Calculated properties

[Zr(HPO$_4$)(OH)$_3$(H$_2$O)$_2$]− in water, octahedral, singlet, ligand bound by 1 phosphoryl O, protonated at phosphoryl O; ligand, in any protonation state: phosphate | B3LYP-D4/C-PCM with 12 explicit outer waters | average Zr–O(phosphoryl) bond length: 2.116 Å | mean Zr–O(hydroxido) bond length: 2.015 Å | ⟨r(Zr–OH2)⟩: 2.330 Å | n$_{HB}$ donated to outer-shell waters: 4 | no. of H-bonds accepted from outer H₂O: 6